Computed values

Calculations on B-V2O5 (temperature: 900, bands: hse06, carriers: electrons, doping: 19) with strained cells' levels (r²SCAN, without spin-orbit coupling) yield an electron DP constant of 1.0 eV.
Calculations on CuCdAuSiTe4 in Pc with strained cells' levels (r²SCAN, without spin-orbit coupling) yield an electron DP constant of 6.7 eV.